Computed values

orthorhombic Ag$_{6}$Mg$_{5}$Zn (space group Immm, no. 71)
functional: r²SCAN
maximum ρλ over the transport axes: 12.2 ×10⁻¹⁶ Ω m²

ZrRhB4 (space group Pbam)
functional: r²SCAN
maximum ρλ over the transport axes: 30.5 ×10⁻¹⁶ Ω m²

hexagonal IrZn$_{15}$ (space group P$\bar{6}$m2, no. 187)
functional: r²SCAN
maximum ρλ over the transport axes: 14.5 ×10⁻¹⁶ Ω m²

Y2RhAgC (space group P4/mmm)
functional: r²SCAN
maximum ρλ over the transport axes: 22.5 ×10⁻¹⁶ Ω m²

hexagonal CaMo$_{13}$P$_{9}$ (space group P$\bar{6}$m2, no. 187)
functional: r²SCAN
maximum ρλ over the transport axes: 35.5 ×10⁻¹⁶ Ω m²

LuNi2B2C (space group I4/mmm)
functional: r²SCAN
maximum ρλ over the transport axes: 10.2 ×10⁻¹⁶ Ω m²

tetragonal FeGa$_{2}$PdRh$_{4}$ (space group P4/mmm, no. 123)
functional: r²SCAN
maximum ρλ over the transport axes: 21.3 ×10⁻¹⁶ Ω m²
transport spin polarisation: 59 %

tetragonal Ca$_{10}$O$_{3}$Sb$_{4}$ (space group I4/mmm, no. 139)
functional: r²SCAN
maximum ρλ over the transport axes: 273 ×10⁻¹⁶ Ω m²

monoclinic NiRu$_{2}$ (space group C2/c, no. 15)
functional: r²SCAN
maximum ρλ over the transport axes: 10.4 ×10⁻¹⁶ Ω m²
transport spin polarisation: 4 %

orthorhombic AlAu$_{5}$Cu (space group Cmcm, no. 63)
functional: r²SCAN
maximum ρλ over the transport axes: 19.2 ×10⁻¹⁶ Ω m²

monoclinic CNTi$_{4}$ (space group P2$_{1}$/c, no. 14)
functional: r²SCAN
maximum ρλ over the transport axes: 16.7 ×10⁻¹⁶ Ω m²

orthorhombic AsCu$_{5}$ (space group Cmme, no. 67)
functional: r²SCAN
maximum ρλ over the transport axes: 15.2 ×10⁻¹⁶ Ω m²

Ru2Pt3 (space group R-3m)
functional: r²SCAN
maximum ρλ over the transport axes: 11.9 ×10⁻¹⁶ Ω m²

tetragonal BCaRu$_{2}$Sn$_{2}$ (space group P4/mmm, no. 123)
functional: r²SCAN
maximum ρλ over the transport axes: 26.4 ×10⁻¹⁶ Ω m²

monoclinic AsBi$_{2}$TeY$_{4}$ (space group P2/m, no. 10)
functional: r²SCAN+rVV10
maximum ρλ over the transport axes: 30.9 ×10⁻¹⁶ Ω m²

tetragonal AlRu$_{2}$Ti (space group P4/mmm, no. 123)
functional: r²SCAN
maximum ρλ over the transport axes: 11.6 ×10⁻¹⁶ Ω m²

orthorhombic CaGa$_{4}$Pd$_{2}$Sr (space group Amm2, no. 38)
functional: r²SCAN
maximum ρλ over the transport axes: 18.2 ×10⁻¹⁶ Ω m²

monoclinic Ge$_{4}$PdRh$_{3}$ (space group Pm, no. 6)
functional: r²SCAN
maximum ρλ over the transport axes: 64.2 ×10⁻¹⁶ Ω m²

tetragonal BCo$_{2}$GeY (space group I4mm, no. 107)
functional: r²SCAN
maximum ρλ over the transport axes: 18.8 ×10⁻¹⁶ Ω m²

Ni3Rh2Pt4 (space group C2/m)
functional: r²SCAN
maximum ρλ over the transport axes: 11.9 ×10⁻¹⁶ Ω m²
transport spin polarisation: -1 %

tetragonal Au$_{2}$Ge$_{4}$HfZr (space group P4mm, no. 99)
functional: r²SCAN
maximum ρλ over the transport axes: 17.7 ×10⁻¹⁶ Ω m²

tetragonal In$_{2}$MgTi$_{2}$ (space group P4/mbm, no. 127)
functional: r²SCAN
maximum ρλ over the transport axes: 45.7 ×10⁻¹⁶ Ω m²

SrMg2AuZn (space group I4mm)
functional: r²SCAN
maximum ρλ over the transport axes: 13.5 ×10⁻¹⁶ Ω m²

tetragonal InPd$_{5}$Y$_{2}$Zn$_{2}$ (space group P4/mbm, no. 127)
functional: r²SCAN
maximum ρλ over the transport axes: 28.3 ×10⁻¹⁶ Ω m²